Simulation summary

* CuOSSc (P4/nmm): HISS calculated electronic band gap 3.23 eV
* Br4K2Sn (C2/m), (100) surface, 12.4-Å-thick slab: GW (G0W0 from r2SCAN) calculated electronic band gap 5.04 eV
* BaMg2As2 (I4/mmm), (100) surface, 17.2 Å film: r²SCAN calculated electronic band gap 0.83 eV
* BCr2, (010)-oriented film, around 7 Å in thickness: HSE06 DOS near EF (about ±0.2 eV) 0.595 states/eV per atom
* CuGa2Te4, (101)-oriented film, ca. 10 Å thick, in the ordered crystal's own setting, outermost Te sites occupied by S: HSE06 work function Φ 5.92 eV
* Pd3Se2 (R32), (0001) surface, 10.4 Å film: PET-OMat-S (machine-learned potential) surface energy per unit area 0.85 J/m^2
* BaCa2Br6 (P-31m), (11-20) surface, 3.7 Å film: WC (remark: doubtful: it includes the strain energy of another functional's geometry) surface energy per unit area 0.26 J/m^2
* LiAlP2S6, Te substituting for P in a sheet, 1 in 8: MS0 (remark: doubtful) calculated maximum gap around the Fermi energy 0.918 eV
* Nb2PtAl3 (R-3m): r²SCAN DOS near EF (about ±0.4 eV) 0.474 states/eV per atom, isotropic shear modulus μ (Hill approximation) 117.2 GPa, Young's modulus E in the Hill approximation 289.1 GPa, elastic modulus C11 320.4 GPa, elastic modulus C12 85.90 GPa, elastic modulus C13 112.8 GPa
* CoRh2Ru (P4/mmm), (110) surface, 7.5-Å-thick slab: PBEsol+DMFT long-time d-shell moment in the paramagnet (maximum over sites) 1.384 μB, largest instantaneous d-shell magnetic moment 1.829 μB, mass enhancement factor 2.461
* HfMg3N6Ti2 (C2/m): LAK average volume per atom 10.4 Å3/atom
* CV2 (P-3m1): WC DOS near EF (about ±0.4 eV) 0.629 states/eV per atom